amorphous Si2Ta2O9 on SiGe3 was studied in dielectric-dependent PBE0 (remark: a learned potential made the glass; this method failed its lab check), where its calculated electronic band gap of the insulating layer equals 6.757 eV.
Within r2SCAN, the Zr3Si2–Cd2SeTe(001) interface is found to have an interfacial energy of -0.05 J m⁻².
yttrium monoselenide (100) on a chromium nitride (100) substrate was studied in r²SCAN+rVV10 (remark: this method failed a lab check: work of separation), where its W_sep equals 1.61 J m⁻².
Within r²SCAN+rVV10, tantalum(110) on a SrO-terminated strontium titanate (001) substrate (remark: the interface didn't stay intact) is found to have an interfacial separation of 1.58 Å.
Within r²SCAN+rVV10 with HSE06 band edges, a film of sodium chloride (100) on cobalt aluminate (100) is found to have a valence band offset ΔE_v (positive if lower in CoAl2O4) of -1.77 eV and a conduction band offset ΔE_c (positive if lower in CoAl2O4) of -0.17 eV.
copper(001) on a magnesium fluoride (110) substrate was studied in r²SCAN+rVV10 (remark: this method failed a lab check: a work of adhesion's change between two substrates), where its W_sep equals 0.58 J m⁻², its adhesion work (no more than twice the surface energy of the metal) equals 0.58 J m⁻² and its θ_c equals 136 deg.
the iridium monosilicide–germanium(001) interface was studied in r2SCAN, where its interfacial energy equals 1.12 J m⁻².
Within r2SCAN, the Al0.6Mg0.4O1.3/gallium nitride insulator-semiconductor interface (remark: a learned potential made the glass) is found to have a density of the dielectric of 2.862 g cm⁻³ and an electronic dielectric constant of the gate insulator of 2.675.
Within r²SCAN+rVV10, nickel antimonide (10-10) on a GeAsSe(001) substrate (remark: this method failed a lab check: work of separation) is found to have a W_sep of 0.28 J m⁻².
monolayer gallium(II) sulfide stacked on monolayer WTeS was studied in r²SCAN+rVV10 with HSE06 band edges, where its conduction band offset ΔE_c (positive if lower in WTeS) equals 0.853 eV.
Ti3Ge(110) on a beryllium(10-10) substrate was studied in r²SCAN+rVV10, where its W_sep equals 3.64 J m⁻², its closest atomic contact across the interface equals 2.34 Å and its work function difference (Ti3Ge minus Be) equals -0.83 eV.
ruthenium aluminide (110) on a lithium chloride (001) substrate was studied in r²SCAN+rVV10 (remark: this method failed a lab check: a work of adhesion's change between two substrates), where its W_sep equals 0.48 J m⁻², its adhesion work (no more than twice the surface energy of the metal) equals 0.48 J m⁻² and its θ_c equals 145 deg.